Calculated properties

* Zn2FeCr3O8 (R-3m): r²SCAN+U net spin moment 0.00 μ_B/atom
* Cr₁₂BeGeO₂₁ (#146), gap: own, wavelength: 589, thickness: 500: r²SCAN+U with independent particles and r²SCAN+U's gap, at 589 nm real part of the refractive index at 589 nm (provided the direct gap exceeds the photon energy) 2.52, optical birefringence at λ = 589 nm (provided ħω is below the direct bandgap) 0.047